Calculated properties

thermally activated (plasma-free) ALD of MoSi₂ on tetragonal MoSi₂(112) with Si termination, exposures in the order MoCl₄, SiH₄, H₂, doses: 10 Pa for 2 s then 100 Pa for 10 s then 100 Pa for 10 s, with 5 s purges by a mean-field microkinetic model on optB88-vdW//rev-vdW-DF2 (worse than guessing on published processes) (remark: this model missed its lab check; some by-products' volatility is assumed; saturation is unsure, as dense layers rebuild the surface; no growth of MoSi2, with solid MoCl2 favoured; that may be false, as this functional puts deposition too far uphill) => net Mo gain per ALD cycle at a substrate temperature of 200 °C 0.00 atoms/nm², net Si gain per ALD cycle at a substrate temperature of 200 °C 0.00 atoms/nm²
thermal ALD of Mo on Mo(110) from MoO2(acac)2, then NH3, then H2, doses: 10 Pa for 2 s then 100 Pa for 10 s then 100 Pa for 10 s, with 5 s purges, acac: acetylacetonate by a mean-field microkinetic model on optB88-vdW//rev-vdW-DF2 (worse than guessing on published processes) (remark: this model missed its lab check; the model has no sink for the precursor's carbon, so any that stays limits growth; no growth of Mo, with solid C favoured; that may be false, as this functional puts deposition too far uphill; not yet steady) => net Mo gain per ALD cycle at a substrate temperature of 400 °C 0.019 atoms/nm²
AB-type thermal ALD process for Mo₃Si on Si-terminated Mo₃Si(110) (A = Mo(N(CH₃)₂)4, B = SiH₂Cl₂), doses: 10 Pa for 2 s then 100 Pa for 10 s, with 5 s purges by a mean-field microkinetic model on rev-vdW-DF2 (worse than guessing on published processes) (remark: this model missed its lab check; growth from the precursor alone may be false; the model has no sink for the precursor's carbon, so any that stays limits growth; some by-products' volatility is assumed; saturation is unsure, as dense layers rebuild the surface; self-limited growth, off the film's composition, with solid C favoured; the precursor alone deposits more if its residues can form a compound; growth that counts as self-limited may still rise with the dose) => net Mo gain per ALD cycle at a substrate temperature of 300 °C 2.3 atoms/nm², net Si gain per ALD cycle at a substrate temperature of 300 °C 4.5 atoms/nm², net Mo gain per ALD cycle at a substrate temperature of 400 °C 2.4 atoms/nm², net Si gain per ALD cycle at a substrate temperature of 400 °C 4.8 atoms/nm²